Simulation summary

Compound, Space group, System, Method, Result
α-SeO2, -, shear strain of +1.5% between the [110] and [001] directions, r²SCAN+D3(BJ), mean nearest-neighbour distance 1.687 Å; shortest center-to-vertex distance in the Se coordination polyhedron 1.629 Å; distance from selenium to the furthest atom in its first coordination sphere 1.806 Å
tetragonal NiFeZr4, P4/mmm, -, EAM (force field), volume per atom 18.0 Å³ per atom
rhombohedral Mg4SSe2Te, R3m, -, PBEsol, volume per atom 26.8 Å³ per atom
RhNi2Zn3, P4/mmm, -, PBEsol+SOC, D(E) averaged from about 0.2 eV below to about 0.2 eV above EF 0.354 states/eV per atom